Calculated properties

HSE06 at r2SCAN's lattice gives interstitial H next to interstitial H in rhombohedral LaAlO3 (R-3c) (charge 0, Ci symmetry) a d(H–H) at the defect of 0.756 Å.